SiGe (P63/mmc) was studied in DFT (PBEsol), where its density of states within about 0.2 eV of the Fermi level equals 0.365 states/eV per atom, its mean Fermi velocity equals 11.18 10⁵ m/s and its energy relative to the Cm structure equals 256.7 meV/atom.

Within r2SCAN meta-GGA, β′-ZnAg is found to have a density of states within about 0.2 eV of the Fermi level of 0.233 states/eV per atom and a mean Fermi velocity of 14.69 10⁵ m/s.

Within DFT (PBE), Ag2Cu3InSn2 (Pm) (pressure: 1.5 GPa) is found to have a density of states within about 0.2 eV of the Fermi level of 0.355 states/eV per atom.

GeSi4C4Sn (Imm2) (biaxially strained by +2% in the (001) plane, cell otherwise fixed) was studied in GFN1-xTB (tight binding), where its density of states within about 0.2 eV of the Fermi level equals 0.191 states/eV per atom, its energy relative to the unstrained cell equals 11.81 meV/atom and its mean in-plane stress, positive in tension equals 6.787 GPa.

PtPdNi2Si4 (Pm) was studied in DFT (PBEsol), where its density of states within about 0.2 eV of the Fermi level equals 0.334 states/eV per atom.

Within LAK, Se (C2/m) (pressure: 1 GPa) (remark: doubtful) is found to have a density of states within about 0.2 eV of the Fermi level of 0.091 states/eV per atom.

Li2F (P-3m1) was studied in DFT (PBE), where its density of states within about 0.2 eV of the Fermi level equals 0.136 states/eV per atom, its shear modulus (Hill average) equals 15.11 GPa, its Young's modulus (Hill average) equals 39.10 GPa, its elastic constant C11 equals 73.73 GPa, its elastic constant C12 equals 22.49 GPa and its elastic constant C13 equals -0.23 GPa.

Within PBE+SOC, CuMgSe2 (R3m) is found to have a density of states within about 0.2 eV of the Fermi level of 0.603 states/eV per atom and a mean Fermi velocity of 3.427 10⁵ m/s.

Within DFT-LDA, SnGe6Pb (P3m1) is found to have a density of states within about 0.2 eV of the Fermi level of 0.258 states/eV per atom.

Within DFT (PBEsol), rutile TaO2 (P42/mnm) is found to have a density of states within about 0.2 eV of the Fermi level of 0.409 states/eV per atom.

rutile-type RuO2 (biaxially strained by +2.4% in the (001) plane, cell otherwise fixed) was studied in r2SCAN meta-GGA, where its density of states within about 0.2 eV of the Fermi level equals 0.537 states/eV per atom, its energy relative to the unstrained cell equals 20.00 meV/atom and its mean in-plane stress, positive in tension equals 12.51 GPa.

Within optB88-vdW, Co2Cu2Al (Imm2) (-0.5% strain applied along the [100] axis) is found to have a density of states within about 0.2 eV of the Fermi level of 0.663 states/eV per atom, a spin polarisation near the Fermi level of -36.84 % and a largest spin moment on one atom of 1.410 μB.

Within DFT (PBEsol), BaPbNb2O6 (Fm-3m) is found to have a density of states within about 0.2 eV of the Fermi level of 0.317 states/eV per atom, a shear modulus (Hill average) of 66.30 GPa, a Young's modulus (Hill average) of 178.3 GPa, an elastic constant C11 of 350.2 GPa, an elastic constant C12 of 112.2 GPa and an elastic constant C44 of 43.86 GPa.

TiNb2CN2 (Imm2) (+0.75% uniaxial strain along [001]) was studied in DFT (PBE), where its density of states within about 0.2 eV of the Fermi level equals 0.345 states/eV per atom.

PbInNH2 (P-6m2) (at the lattice parameters of CaInNH2) was studied in DFT (PBE) (remark: doubtful), where its density of states within about 0.2 eV of the Fermi level equals 0.106 states/eV per atom.

LiPdGa2 (Fm-3m) was studied in r2SCAN meta-GGA, where its density of states within about 0.2 eV of the Fermi level equals 0.206 states/eV per atom and its mean Fermi velocity equals 11.41 10⁵ m/s.